Calculations on a (101) film of BaRu2As2 (about 8 Å thick (on the ordered crystal's own axes), with Sb for the outermost As) with PBEsol yield a work function Φ of 4.42 eV.